First-principles data

With band alignment (HSE06, as a correction to r²SCAN+rVV10), we obtain for a CuAu-ordered copper aluminum disulfide(001) slab (against: water) a height of the HSE06 conduction band edge above the water reduction level at pH 7 of 1.49 eV, an E(O₂/H₂O) − EV (HSE06, pH 7) of 0.21 eV and a limiting overpotential available for splitting neutral water on the most stable crystal face at the HSE06 level of 0.21 eV. With band alignment (HSE06, as a correction to r²SCAN+rVV10), we obtain for a LiBa₂TcO₆(111) slab (space group Fm3̄m) (against: water) a height of the HSE06 conduction band edge above the water reduction level at pH 7 of 0.87 eV, an E(O₂/H₂O) − EV (HSE06, pH 7) of 0.19 eV and a limiting margin by which the HSE06 band edges straddle the water redox potentials at pH 7 of 0.19 eV.